bare Cu(111), inhibitor layer of HCOOH (bound by HCOOH → CHO2* + ½ H2), 1.48 nm² cell by rev-vdW-DF2//r2SCAN+rVV10 (remark: r2SCAN+rVV10 missed its lab check on layers' densities and losses) -> reaction energy per added molecule from 0 to 0.7 per nm² -0.52 eV, reaction energy per added molecule from 0.7 to 1.3 per nm² -0.56 eV, reaction energy per added molecule from 1.3 to 2 per nm² -0.61 eV, reaction energy per added molecule from 2 to 2.7 per nm² -0.55 eV, reaction energy per added molecule from 2.7 to 4 per nm² -0.54 eV, reaction energy per added molecule from 4 to 4.7 per nm² -0.56 eV
am-InGaZnO4 with a surface OH concentration of 6.9 per nm², Zn atom (bonded to 2 Cl, and to 2 O of the surface) of intact adsorbed ZnCl2, areal coverage of 0.86 per square nanometer by PBEsol ΔSCF on r2SCAN+rVV10 geometries (remark: its lab check passed, but had no case like this; one small patch, and a learned potential made the glass; the surface is metastable, as it has a lower form; its calibration, in a metal, may not carry over; a bond of the surface opens) -> Zn 2p3/2 core-electron binding energy (CEBE) from the adsorbate-free substrate's vacuum level on a scale anchored to one measured line 1026.88 eV
cubic GaSb (space group #216), thallium on a gallium site at a coherent twin boundary (CTB) on (111), rotational twin, charge state 0 by r2SCAN (remark: not checked against measurements) -> E_seg at the site nearest the fault plane, negative for binding -0.029 eV, Δγ per 1% of sites (dilute random solution estimate) 0.0 mJ/m²
3C-SiC, O replacing C (OC), 3C polytype, charge +1, spin 1/2, about Td symmetry, nucleus: C with 4 Si at 1.89 Å, 5.53 Å from the atom with the most spin, mean of 8 alike by PBEsol on HSE06 geometries (remark: the cell is far too small for this state) -> isotropic ¹³C hyperfine coupling constant 14.3 MHz, dipolar ¹³C hyperfine coupling constant T (A∥ = a_iso + 2T) 0.01 MHz, atomic spin population (Voronoi partitioning) 0.002 electrons